{"formula": "BaLa2ZrO6", "sg": "R3", "xc": "r²SCAN", "elastic-constant Debye temperature T_D [K]": 332.2}
{"formula": "Ag3Al", "sg": "Cmmm", "case": "on the lattice of Zn3Al", "xc": "optPBE-vdW", "lowest zone-centre optic mode frequency (negative when imaginary) [1/cm]": 41.83}
{"formula": "paramontroseite VO2", "sg": "Pnma", "case": "shear strain of +1.8% between the [001] and [100] directions", "xc": "HSE06", "largest local magnetic moment (spin contribution) [Bohr magnetons]": 0.890, "strain energy [meV atom⁻¹]": 0.512, "τ [GPa]": 0.833}
{"formula": "SrCAs2", "sg": "R-3m", "xc": "PBEsol", "ΔH_f [eV atom⁻¹]": 0.3}
{"formula": "La4Hf3ZrGe4", "sg": "C2/m", "xc": "r²SCAN", "volume [A^3/atom]": 25}
{"formula": "Ag10InSn", "sg": "C2/m", "xc": "optB88-vdW", "remark": "doubtful: it includes the strain energy of another functional's geometry", "ΔH_f [eV atom⁻¹]": 0.0}
{"formula": "CuSn4", "sg": "Ccce", "case": "uniaxial strain ∥ [010]: +2%", "xc": "HSE06", "volume [A^3/atom]": 24}
{"formula": "Cd5MgS5Se", "sg": "P3m1", "xc": "PET-MAD-S 1.6 (machine-learned potential)", "average lattice thermal conductivity at 300 K [W/(m K)]": 7.809, "lattice thermal conductivity perpendicular to the c axis at 300 K [W/(m K)]": 8.272, "lattice thermal conductivity parallel to c (300 K) [W/(m K)]": 6.884, "average κ_L at 300 K (isotopically pure) [W/(m K)]": 8.107}
{"formula": "MgZnInSn", "sg": "P3m1", "xc": "PBEsol", "volume [A^3/atom]": 24}
{"formula": "ZrAg2", "sg": "I4/mmm", "xc": "PET-OMAD-S (machine-learned potential)", "ΔH_f [eV atom⁻¹]": -0.1}
{"formula": "Zr3Cu4Ga2", "sg": "P-62m", "xc": "r²SCAN", "electronic density of states near the Fermi level (within about 0.2 eV) [states/eV per atom]": 0.534}
{"formula": "FrAsN2", "sg": "Fd-3m", "xc": "LDA+SOC", "lowest zone-centre optic mode frequency (negative when imaginary) [1/cm]": -201.2}
{"formula": "Cu3In2", "sg": "P-3m1", "xc": "HSE06", "remark": "doubtful: it includes the strain energy of another functional's geometry", "ΔH_f [eV atom⁻¹]": 0.0}
{"formula": "HfSiCSn", "sg": "P3m1", "case": "using the GeSiCSn cell parameters", "xc": "HISS", "remark": "without LO-TO splitting", "highest-frequency Γ mode without LO–TO splitting [1/cm]": 669}
{"formula": "CsNa2H3", "sg": "Immm", "xc": "LMBJ", "effective mass of electrons [m_0]": 0.61}
{"formula": "LaYTl2TeS3", "sg": "Pm", "xc": "LDA", "remark": "doubtful: it includes the strain energy of another functional's geometry", "ΔH_f [eV atom⁻¹]": -1.4}
{"formula": "Zr3NiN", "sg": "Cmcm", "xc": "HSE06", "electronic density of states near the Fermi level (within about 0.4 eV) [states/eV per atom]": 0.409}
{"formula": "BaSr3Mg4", "sg": "Im-3m", "xc": "PBEsol", "volume [A^3/atom]": 36}
{"formula": "Pt2IrCu3", "sg": "P4/mmm", "xc": "r²SCAN", "mass density [g/cm³]": 16.06, "⟨d_NN⟩ [Å]": 2.631, "a [Å]": 2.716, "c-axis length [Å]": 10.83, "⟨d⟩ from the Ir site to its 12 NNs [Å]": 2.652}
{"formula": "Ca2BaTe3", "sg": "P-3m1", "xc": "LDA", "directionally averaged hole effective mass (harmonic mean) [m_0]": 0.309}
{"formula": "TiBiSe2", "sg": "P-6m2", "xc": "PBEsol", "average v_F [10⁵ m/s]": 4.011, "spin polarization ratio near the Fermi energy [%]": -0.08, "largest local magnetic moment (spin contribution) [Bohr magnetons]": 0.269}
{"formula": "Cu3SbTe4", "sg": "I-42m", "xc": "PET-OMAD-S (machine-learned potential)", "ΔH_f [eV atom⁻¹]": 0.0}
{"formula": "2H-NbS2", "case": "shear strain of +4.5% between the [1-100] and [0001] directions", "xc": "LDA", "electronic density of states near the Fermi level (within about 0.2 eV) [states/eV per atom]": 0.854, "strain energy [meV atom⁻¹]": 2.472, "τ [GPa]": 0.942}
{"formula": "InB3Sb2As2", "sg": "R3m", "xc": "PET-OMAD-S (machine-learned potential)", "lowest zone-centre optic mode frequency (negative when imaginary) [1/cm]": 43.73}